Computed values

| formula | space group | functional | ΔHf [eV per atom] |
|---|---|---|---|
| orthorhombic Ge1 Ni1 Ta1 | Pnma, No. 62 | DFT-r2SCAN | -0.45 |
| tetragonal Cu1 Nb1 Si1 | P4/nmm, No. 129 | DFT-r2SCAN | -0.53 |
| trigonal K3 O6 Rb1 Te2 | P3, No. 143 | r²SCAN+rVV10 | -1.69 |
| orthorhombic B4 Tc1 V3 | Pmm2, No. 25 | DFT-r2SCAN | -0.80 |
| triclinic As24 Cd15 Co1 P8 Sn16 | P1, No. 1 | r²SCAN+rVV10 | -0.16 |
| rhombohedral Er1 K1 Te2 | R3̄m, No. 166 | r²SCAN+rVV10 | -1.64 |
| triclinic Mg1 O32 Pt7 S8 | P1̄, No. 2 | DFT-r2SCAN | -1.09 |
| monoclinic Cd1 Cu2 S2 Se2 Sn1 | C2, No. 5 | DFT-HSE06 | -0.52 |